DFT results

Cd3ZnTe4 (P-43m)
functional: Stillinger-Weber (force field)
volume: 32.5 A^3/atom

Hf3Zr3C5N (P31m)
functional: DFT-PBEsol
volume: 12.3 A^3/atom